{"compound": "gas-phase oxidative addition MoHCp(CO)2 + SiH2Cl2 → MoH(SiH2Cl)CpCl(CO)2", "method": "ωB97X-D3(BJ)", "Hirshfeld partial charge on the Mo atom of the first reactant [e]": 0.36, "d(Si–Cl) of the reacting bond in the second reactant [Å]": 2.04, "Mayer bond order in reactant 2 of the Si–Cl bond involved in the reaction": 1.18, "Hirshfeld partial charge on the Si atom of the second reactant [e]": 0.35}
{"compound": "(111) face of bare nickel", "system": "ordered monolayer of the carboxylic acid C5H10O2 (R-COOH → RCOO* + ½ H2, R = butyl), 5.5 molecules per square nanometre, with 2 in the computational cell", "method": "r²SCAN+rVV10 on rev-vdW-DF2 geometries", "remark": "not checked against measurements", "reaction energy per molecule relative to the uncoated surface and gas-phase molecules (negative = favorable) [eV]": -1.43, "work function of the surface without the monolayer [eV]": 5.02}